First-principles data

Sr$_2$ScPt$_3$Ge$_4$ (P-4m2) / r²SCAN / free-carrier plasma frequency 3.99 eV / RMS Fermi velocity 5.26 ×10⁵ m/s / interconnect figure of merit ρλ 17.2 ×10⁻¹⁶ Ω m² / lowest Drude plasma frequency 2.84 eV / largest principal plasma frequency 4.45 eV / ρλ product along the best axis 13.8 ×10⁻¹⁶ Ω m²
KTlGeTe$_3$ (P-1) / r2SCAN+rVV10 / minimum Ge–Te interatomic distance 2.55 Å / minimum Tl–Te interatomic distance 3.23 Å / minimum K–Te interatomic distance 3.53 Å
Li8ThSe6 (R-3) / r2SCAN shifted to the HSE06 gap / n$_{⊥c}$ (λ = 589 nm) 2.33 / n$_c$(589 nm) 2.36
LaYCu2O4 (P-3m1) / r²SCAN / electron band mass 0.96 m_e